DFT results

crystal	case	theory	remark	result
clean W(110) surface	Mo(CO)6 adsorbed on a full inhibitor layer of trimethoxy(phenyl)silane (bound by SiPh(OMe)3 → SiC9H13O3* + ½ H2; 1.3 per nm²), less one molecule per cell,, simulation cell cross-section 1.48 nm²	transition-state theory on optB88-vdW//r2SCAN+rVV10	not checked against measurements; the adsorbed molecule has taken so much charge that it has all but reacted; with estimated vibrations	Arrhenius Ea for molecular desorption at 250 °C 4.34 eV; log10 of the rate coefficient for molecular desorption in s⁻¹ at 150 °C -32.2; log10 of the rate coefficient for molecular desorption in s⁻¹ at 250 °C -22.3; log10 of the rate coefficient for molecular desorption in s⁻¹ at 350 °C -15.6
clean Cu(111) surface	reaction Ru(EtCp)2 → Ru(EtCp)* + EtCp* (Ru(EtCp)2 = bis(ethylcyclopentadienyl)ruthenium) at a full inhibitor layer of butanoic acid (bound by nPrCOOH → C4H7O2* + ½ H2; 6.1 per nm²), in-plane cell area 1.48 nm², pressure of the gas 10 Pa	transition-state theory on r2SCAN+rVV10	not checked against measurements; a surface atom is drawn up, over an unknown barrier; from a constrained structure, not a true saddle; the inhibitors move aside, over an unknown barrier; with estimated vibrations	log10(ν / s⁻¹) of the reaction out of the adsorbed state at 250 °C 13.9; lg(k/s⁻¹) for the reaction starting from the adsorbed state, 250 °C -28.8
methylated amorphous SiO2 (a model of SiOCH), with 2.8 Si-CH3 and 1.4 OH per nm²	reaction O-H* + AlH3(NMe3) → O-AlH2(NMe3)* + H2 (AlH3(NMe3) = trihydrido(trimethylamine)aluminium) at a full inhibitor layer of (dimethylamino)trimethylsilane (bound by SiMe3(NMe2) + H* → SiC3H9* + C2H7N; 0.7 per nm²), 1.45 nm² cell, gas at 10 Pa	transition-state theory on ωB97M-V//r2SCAN+rVV10	not checked against measurements; one patch of a glass that a learned potential made; the slab may have a lower form; with estimated vibrations	common logarithm of the net per-site reaction rate in s⁻¹ at 150 °C, competition from other reactions ignored -12.0; common logarithm of the net per-site reaction rate in s⁻¹ at 250 °C, competition from other reactions ignored -9.8; common logarithm of the net per-site reaction rate in s⁻¹ at 350 °C, competition from other reactions ignored -8.3
clean Ru(0001) surface	reaction Ru(EtCp)2 → C14H17Ru* + H* (by C-H scission; Ru(EtCp)2 = bis(ethylcyclopentadienyl)ruthenium) at a full inhibitor layer of 1,3-diisopropylimidazol-2-ylidene (bound by IiPr → C9H15N2* + ½ H2; 1.9 per nm²), less one molecule per cell,, simulation cell cross-section 1.57 nm²	r2SCAN+rVV10	not checked against measurements	ΔETS (vs. separated reactants) -0.75 eV; activation barrier relative to the adsorbed state 0.01 eV; change in transition-state energy due to the inhibitor (inhibited − uninhibited, most favorable site on each) 1.54 eV; reaction energy from the separated reactants to the adsorbed products -1.78 eV
amorphous Al₂O₃ with 7.2 OH/nm²	reaction WOCl4 → WOCl3* + Cl* at a full inhibitor layer of aniline (bound by aniline + OH* → C6H6N* + H2O; 4.5 per nm²), less one molecule per cell,, simulation cell cross-section 1.11 nm²	r2SCAN+rVV10	not checked against measurements; from a constrained structure, not a true saddle; one patch of a glass that a learned potential made; the slab has a lower form	ΔETS (vs. separated reactants) 1.32 eV; activation barrier relative to the adsorbed state 2.07 eV; change in transition-state energy due to the inhibitor (inhibited − uninhibited, most favorable site on each) 2.49 eV
amorphous WO3 with 4.1 OH per nm² (a model of tungsten's native oxide)	reaction MoCl5 → MoCl4* + Cl* at a full inhibitor layer of ethanol (bound by EtOH + OH* → C2H5O* + H2O; 3.4 per nm²), 1.46 nm² cell	rev-vdW-DF2//r2SCAN+rVV10	not checked against measurements; one patch of a glass that a learned potential made	ΔETS (vs. separated reactants) -0.72 eV; activation barrier relative to the adsorbed state 0.14 eV; change in transition-state energy due to the inhibitor (inhibited − uninhibited, most favorable site on each) -0.17 eV; reaction energy from the separated reactants to the adsorbed products -0.98 eV
TiN(111), with a full layer of O in the places of the next N, and H on one O in three, carrying the product of O-H* + Ru(EtCp)(NC4H4) → O-Ru(EtCp)* + pyrrole	H2 adsorbed, in-plane cell area 0.93 nm², pressure of the gas 10 Pa	transition-state theory on rev-vdW-DF2//r2SCAN+rVV10	not checked against measurements; the precursor's own reaction is doubtful	log10 θeq of the intact molecule at 250 °C, neglecting reactions -7.7
m-HfO₂(-111) with surface hydroxyls present as bridging OH (2.3 nm⁻²) and terminal OH (2.3 nm⁻²)	reaction O-H* + HfCl4 → O-HfCl3* + HCl at a full inhibitor layer of butanethiol (bound by BuSH + OH* → C4H9S* + H2O; 3.8 per nm²), simulation cell cross-section 1.31 nm²	r2SCAN+rVV10	not checked against measurements; other bonds change too	net reaction energy with reactants and products at infinite separation -0.15 eV
Cu2O(100) with 5.6 bridging OH per nm² (a model of copper's native oxide) versus amorphous Si3N4 with 4.3 NH2 and 4.3 NH per nm²	initial uptake of bis(acetylacetonato)dioxomolybdenum with no inhibitor, P_prec = 10 Pa	transition-state theory on optB88-vdW//r2SCAN+rVV10 (no better than guessing on published processes)	r2SCAN+rVV10 missed its lab check on sticking probabilities; first steps on ideal surfaces, not a film's selectivity; one patch of a glass that a learned potential made; the slab has a lower form; this approach missed its lab check on selectivity; uptake on Si3N4 may be too low; uptake on oxidised Cu may be too high	decades of uptake selectivity, oxidised Cu over Si₃N₄, at 150 °C 0.1; decades of uptake selectivity, oxidised Cu over Si₃N₄, at 250 °C 0.7; decades of uptake selectivity, oxidised Cu over Si₃N₄, at 350 °C 0.9
NH₂/NH-terminated amorphous Si₃N₄ (4.3 NH₂/nm², 4.3 NH/nm²)	tetrakis(dimethylamido)hafnium adsorbed on a full inhibitor layer of benzoic acid (bound by PhCOOH + NH2* → C7H5O2* + NH3; 4.3 per nm²), simulation cell cross-section 1.16 nm²	HSE06-D3(BJ)//r2SCAN+rVV10	not checked against measurements; one patch of a glass that a learned potential made; the slab has a lower form	energy change on adsorption of the intact molecule (negative if bound) -0.80 eV
native oxide of molybdenum, modeled as amorphous MoO₃ with 4.1 OH per nm²	reaction C2H3O2* + H2 → AcOH + H* at a full inhibitor layer of acetic acid (bound by AcOH + OH* → C2H3O2* + H2O; 4.1 per nm²), in-plane cell area 1.46 nm², pressure of the gas 10 Pa	transition-state theory on optB88-vdW//r2SCAN+rVV10	r2SCAN+rVV10 missed its lab check on layers' densities and losses; an upper limit; from a constrained structure, not a true saddle; one patch of a glass that a learned potential made; the reference surface relaxed to a lower form; with estimated vibrations	Arrhenius activation energy of the reaction from the adsorbed state at 250 °C 1.45 eV; lg(k/s⁻¹) for the reaction starting from the adsorbed state, 250 °C -2.3; log10 γ (γ = reaction probability per collision) at 250 °C -15.0
clean Mo(110) surface	reaction AlCl3 → AlCl* + Cl* + Cl* at a full inhibitor layer of (dimethylamino)trimethylsilane (bound by SiMe3(NMe2) → SiC5H14N* + ½ H2; 2.0 per nm²), simulation cell cross-section 1.54 nm²	optB88-vdW//r2SCAN+rVV10	not checked against measurements; a higher saddle may lie on the way; the inhibitors move aside, over an unknown barrier	ΔETS (vs. separated reactants) -1.96 eV; activation barrier relative to the adsorbed state 0.04 eV